Calculated properties

* α-cristobalite SiO2(101) surface with 4.9 single silanol groups per nm², band of the bend of OH bonded to Si (the lower in wavenumber of 2 such; 2 modes per cell) at the reacting site before the step O-Ru(C5H5)* + HCOOH → O-Ru(O2CH)* + CpH (earlier: RuCp2 binds at O-H and loses Cp as CpH), A_cell = 1.6 nm²: rev-vdW-DF2 (remark: such values missed their lab check in r2SCAN+rVV10) harmonic vibrational frequency (intensity-weighted average) 979 1/cm